First-principles data

PBEsol run on rock salt InN, 3 GPa finished: unit-cell edge length a = 4.616 angstrom, mass per unit volume = 8.699 g/cm^3, average nearest-neighbor distance ⟨dNN⟩ = 2.308 angstrom, shortest N nearest-neighbour distance = 2.308 angstrom, maximum distance from N to its first-shell neighbors = 2.308 angstrom, ΔV/V0 = -1.588 %; vs experiment: InN (P63mc) at ambient pressure: density = 6.81 g/cm³ (298 K)
PBEsol run on Sr₂HfTiO₆ in P4/mmm, tetragonal finished: unit-cell edge length a = 4.019 angstrom, length of lattice vector c = 7.966 angstrom, mass per unit volume = 6.423 g/cm^3, average nearest-neighbor distance ⟨dNN⟩ = 2.129 angstrom
PBE run on rock salt EuS, +1.6% [111] uniaxial strain finished: unit-cell edge length a = 5.850 angstrom, mass per unit volume = 6.106 g/cm^3, average nearest-neighbor distance ⟨dNN⟩ = 2.925 angstrom, shortest Eu nearest-neighbour distance = 2.925 angstrom, maximum distance from Eu to its first-shell neighbors = 2.925 angstrom, average transverse strain = -0.417 %; vs experiment: unstrained EuS (cubic, Fm-3m): a = 5.968 Å (298.15 K), density = 5.75 g/cm³ (theoretical density)
PBEsol run on Ba₃SnO₄, ultrathin sheet (remark: doubtful) finished: unit-cell edge length a = 4.678 angstrom
PBE run on Hf₅Mn₂Bi in I4/mcm, tetragonal finished: unit-cell edge length a = 6.910 angstrom, length of lattice vector c = 13.69 angstrom
r2SCAN run on Pb₂ZrTiO₆ in Pmm2, orthorhombic, 10 GPa finished: unit-cell edge length a = 3.969 angstrom, cell length b = 7.868 angstrom, length of lattice vector c = 4.120 angstrom, mass per unit volume = 8.383 g/cm^3, average nearest-neighbor distance ⟨dNN⟩ = 2.029 angstrom, shortest Zr nearest-neighbour distance = 1.954 angstrom
PBE run on CrB-type YSi in Cmcm finished: unit-cell edge length a = 4.280 angstrom, cell length b = 10.56 angstrom, length of lattice vector c = 3.837 angstrom, mass per unit volume = 4.481 g/cm^3, average nearest-neighbor distance ⟨dNN⟩ = 2.728 angstrom, shortest Si nearest-neighbour distance = 2.503 angstrom; vs experiment: a = 4.25, c = 3.83 Å (on the paper's own axes), density = 4.53 g/cm³ (X-ray)
PBEsol run on tetragonal Pt₂Si, ε_biax = -1% in the (001) plane finished: unit-cell edge length a = 3.891 angstrom, length of lattice vector c = 6.017 angstrom, mass per unit volume = 15.25 g/cm^3, average nearest-neighbor distance ⟨dNN⟩ = 2.459 angstrom, shortest Pt nearest-neighbour distance = 2.459 angstrom, maximum distance from Pt to its first-shell neighbors = 3.009 angstrom; vs experiment: unstrained Pt2Si (ZrH2 type, I4/mmm): a = 3.93, c = 5.92 Å; unstrained Pt2Si (α, ZrH2 type, I4/mmm): density = 15.196 g/cm³ (at 34 at.% Si, X-ray density)
PBE+U run on Rb₆Cr₂O₇ in P2₁/c, monoclinic finished: unit-cell edge length a = 6.930 angstrom, cell length b = 9.583 angstrom, length of lattice vector c = 11.76 angstrom, β (conventional cell) = 124.3 deg
PBEsol run on CuGaO2 in R3m, +1.5% uniaxial strain along [11-20] finished: unit-cell edge length a = 3.233 angstrom, length of lattice vector c = 15.54 angstrom, mass per unit volume = 5.784 g/cm^3, average nearest-neighbor distance ⟨dNN⟩ = 1.897 angstrom, shortest Ga nearest-neighbour distance = 1.846 angstrom, maximum distance from Ga to its first-shell neighbors = 1.964 angstrom; vs experiment: unstrained CuGaO2 (R-3m): density = 6.034 g/cm³ (X-ray)
r2SCAN+D3(BJ) run on BiTeCl in P6₃mc, hexagonal, -0.75% [0001] uniaxial strain finished: unit-cell edge length a = 4.269 angstrom, length of lattice vector c = 12.54 angstrom, mass per unit volume = 6.243 g/cm^3, average nearest-neighbor distance ⟨dNN⟩ = 2.986 angstrom, shortest Bi nearest-neighbour distance = 2.973 angstrom, maximum distance from Bi to its first-shell neighbors = 3.014 angstrom; vs experiment: unstrained BiTeCl (P63mc): a = 4.241 Å
PBE+D3(BJ) run on Hf₃ZrS₆Se₂ in Cm, monoclinic finished: unit-cell edge length a = 24.22 angstrom, cell length b = 3.640 angstrom, length of lattice vector c = 6.290 angstrom, mass per unit volume = 6.057 g/cm^3, average nearest-neighbor distance ⟨dNN⟩ = 2.559 angstrom, β (conventional cell) = 104.9 deg